- fluorine incorporated in place of oxygen in an amorphous InGaZnO4 network quenched at 270 kelvin per picosecond, oxygen site, nearest neighbors in the defect-free cell: Ga 1.88 Å, In 2.08 Å, Zn 2.28 Å, In 2.36 Å: HSE06 (remark: a learned potential made the glass; not checked against measurements; one site in one model) incorporation energy of ½F2 into the O vacancy (initial charge 0, final charge +1, Fermi energy at the CBM, negative if exothermic) -3.79 eV, incorporation energy of ½F2 into the O vacancy (initial charge +2, final charge +1, Fermi energy at the CBM, negative if exothermic) -4.33 eV
- N-doped amorphous In-Zn-O (one N_O, In:Zn = 2:1), on a threefold-coordinated O site with In neighbors at 2.05, 2.11 and 2.13 Å in the pristine host: HSE06 (relaxed in HSE06) (remark: a learned potential made the glass; not checked against measurements, and a related check on crystals missed; one site in one model) incorporation energy of ½N2 into the O vacancy (initial charge 0, final charge -1, Fermi energy at the CBM, negative if exothermic) 0.93 eV, incorporation energy of ½N2 into the O vacancy (initial charge +2, final charge -1, Fermi energy at the CBM, negative if exothermic) 1.15 eV